First-principles data

1. reconstructed F-terminated amorphous Al2O3, one impact of a neutral 25 eV H atom, incident along the normal, on a line that passes 1.32 Å from F 0.7 Å above the top and 1.45 Å from Al 0.5 Å below the top, slab at 0 K, depths below the host's highest atom, negative above it: r²SCAN molecular dynamics (remark: one trajectory, not a mean; a learned potential made the glass) kinetic energy of the projectile at t = 0.1 fs 25.01 eV, kinetic energy of the projectile at t = 1 fs 25.00 eV, kinetic energy of the projectile at t = 2 fs 24.88 eV, kinetic energy of the projectile at t = 2.9 fs 24.52 eV, kinetic energy of the projectile at t = 3.8 fs 23.94 eV, kinetic energy of the projectile at t = 4.7 fs 22.85 eV
2. hydroxylated (-111) surface of monoclinic HfO2, with 2.3 terminal and 2.3 bridging OH per nm², after 3.1 OH per nm² have been exchanged for Cl, one impact of a neutral 25 eV Ar atom, incident along the normal, on a line that passes 0.33 Å from Hf 1.4 Å below the top and 1.66 Å from O 0.9 Å below the top, slab at 0 K, depths below the host's highest atom, negative above it: r²SCAN molecular dynamics (remark: one trajectory, not a mean) kinetic energy of the projectile at t = 38 fs 9.01 eV, kinetic energy of the projectile at t = 47 fs 11.48 eV, kinetic energy of the projectile at t = 56 fs 11.58 eV, kinetic energy of the projectile at t = 65 fs 11.60 eV, kinetic energy of the projectile at t = 83 fs 11.67 eV, kinetic energy of the projectile at t = 92 fs 11.68 eV
3. amorphous SiO2 with 4.1 Si-CH3 per nm², one impact of a neutral 25 eV Ar atom, incident along the normal, aimed at a point 0.1 Å from the middle of the widest gap between the top atoms, on a line that passes 1.83 Å from O 1.7 Å below the top and 1.53 Å from O 2.5 Å below the top, slab at 0 K, depths below the host's highest atom, negative above it: r²SCAN molecular dynamics (remark: the total energy wasn't well conserved; one trajectory, not a mean; a learned potential made the glass) kinetic energy of the projectile at t = 1.2 fs 25.03 eV, kinetic energy of the projectile at t = 7.1 fs 24.96 eV, kinetic energy of the projectile at t = 13 fs 24.65 eV, kinetic energy of the projectile at t = 19 fs 23.77 eV, kinetic energy of the projectile at t = 25.2 fs 21.77 eV, kinetic energy of the projectile at t = 31.7 fs 18.66 eV
4. bare Cu(111) surface, one impact of a neutral 35 eV Ar atom, incident along the normal, aimed at a point 0.1 Å from the middle of the widest gap between the top atoms, on a line that passes 1.36 Å from Cu at the top and 1.47 Å from Cu at the top, slab at 0 K, depths below the host's highest atom, negative above it: r²SCAN molecular dynamics (remark: one trajectory, not a mean) kinetic energy of the projectile at t = 27.8 fs 12.83 eV, kinetic energy of the projectile at t = 41.2 fs 3.70 eV, kinetic energy of the projectile at t = 113.6 fs 1.18 eV, kinetic energy of the projectile at t = 158.6 fs 2.14 eV, kinetic energy of the projectile at t = 197.5 fs 2.42 eV, kinetic energy of the projectile at t = 235.5 fs 2.43 eV
5. clean Si(100)-p(2×2) with buckled dimers, one impact of a neutral 25 eV Ar atom, incident at 75° from the normal, on a line that passes 1.56 Å from Si at the top and 1.55 Å from Si 0.7 Å below the top, slab at 0 K, depths below the host's highest atom, negative above it: r²SCAN molecular dynamics (remark: one trajectory, not a mean) kinetic energy of the projectile at t = 1.2 fs 25.00 eV, kinetic energy of the projectile at t = 7.1 fs 25.00 eV, kinetic energy of the projectile at t = 13 fs 25.01 eV, kinetic energy of the projectile at t = 18.9 fs 25.05 eV, kinetic energy of the projectile at t = 24.8 fs 25.06 eV, kinetic energy of the projectile at t = 30.7 fs 25.00 eV
6. p(2×2) buckled-dimer model of the bare Si0.5Ge0.5(100) surface, one impact of a neutral 5 eV H atom, incident along the normal, on a line that passes 0.80 Å from Ge at the top and 1.81 Å from Ge 1.5 Å below the top, slab at 0 K, depths below the host's highest atom, negative above it: r²SCAN molecular dynamics (remark: one trajectory, not a mean) kinetic energy of the projectile at t = 0.3 fs 5.09 eV, kinetic energy of the projectile at t = 2.3 fs 5.28 eV, kinetic energy of the projectile at t = 4.2 fs 6.25 eV, kinetic energy of the projectile at t = 6 fs 6.78 eV, kinetic energy of the projectile at t = 7.7 fs 2.51 eV, kinetic energy of the projectile at t = 8.4 fs 3.93 eV